| Formula | Space group | Case | lab value | Theory | Remark | me* [mₑ] |
|---|---|---|---|---|---|---|
| CCl3F3Si | #12 | - | - | r2SCAN+D3(BJ) | - | 2.10 |
| Bi2GaSbTe6 | #1 | - | - | DFT-HSE06 | doubtful | 0.28 |
| C12H6N2O2S | #14 | - | - | DFT (LDA) | - | 5.60 |
| Cd2GeTe4 | I-42m | - | - | vdW-DF-cx | - | 0.15 |
| C14H12O8S4 | P-1 | - | - | DFT (LDA) | - | 3.15 |
| Au2SiSe2S | Cmc21 | - | - | vdW-DF2 | doubtful | 0.53 |
| Li5PO | #123 | - | - | DFT (LDA) | - | 0.49 |
| K2InBiI6 | #146 | - | - | TASK | - | 0.41 |
| K3Na2AuO2Te | #115 | +1% (001) biaxial strain | - | DFT-PBEsol | - | 1.10 |
| KAlSe2 | #140 | -2.4% (001) biaxial strain | - | DFT-PBEsol | doubtful | 0.22 |
| LiCa2AlSe4 | #82 | - | - | DFT-HSE06 | - | 0.31 |
| In2Hf2O7 | #12 | - | - | v2-sregTM | - | 0.45 |
| C8H6N2O2Se4 | #2 | - | - | rev-vdW-DF2 | doubtful | 0.64 |
| tetragonal hafnium oxide | - | uniaxially strained by +1.6% along [110] | - | DFT-HSE06 | doubtful: the result may have an error that comes from the set-up or the analysis | 0.79 |
| Sr2ScIn3O8 | #166 | lattice parameters set to Sr2In3GaO8 values | - | DFT-HSE06 | - | 0.34 |
| gallium tantalate | #12 | - | - | SCAN | doubtful | 1.51 |
| Na2NbVS4 | #187 | - | - | DFT-PBEsol | - | 0.85 |
| C12H12S4 | #14 | at 4 GPa | - | SCAN | - | 5.47 |
| niobium oxytribromide | #39 | lattice parameters set to VOBr3 values | - | r2SCAN+D3(BJ) | - | 4.79 |
| RbLaS2 | #166 | - | - | rMGGAC | - | 0.67 |
| ScAg3As2O8 | #12 | +2.4% (100) biaxial strain | - | DFT-r2SCAN | - | 0.39 |
| dimorphite (As4S3) | Pnma | +0.5% biaxial strain in the (001) plane | - | SCAN | - | 1.09 |
| MgBe3Se4 | P-43m | - | - | WC | - | 0.41 |
| cubic CsPbBr3 | Pm-3m | +0.5% uniaxial strain along [110] | - | DFT (LDA) | - | 0.17 |
| cubic lead hafnate | - | - | - | DFT-r2SCAN | - | 0.29 |
| Y2Al3BN6 | #146 | - | - | SCAN+rVV10 | - | 0.36 |
| SnMgSSe | - | two-dimensional structure, +2.25% in-plane biaxial strain | - | WC | - | 0.22 |
| C4H5ClN2O4 | P21/c | at 6 GPa | - | r2SCAN+D3(BJ) | - | 2.12 |
| silicon carbide | #156 | [11-20], [0001] shear strain component = +1.5% | unstrained SiC (α, wurtzite, P63mc): electron mass 0.6 m_e | MVS | - | 0.35 |
| ruthenium tetroxide | #15 | +2% biaxial strain parallel to (001), zero out-of-plane strain | - | rev-vdW-DF2 | - | 2.47 |
| Cs2GeCl3Br | #107 | lattice parameters set to Cs2SnCl3Br values | - | DFT-r2SCAN | - | 0.36 |
| M-Nb2O5 | I4/mmm | -1% uniaxial strain along [110] | unstrained Nb2O5 (phase not stated): electron mass 3 m_e (density-of-states) | DFT-HSE06 | - | 0.51 |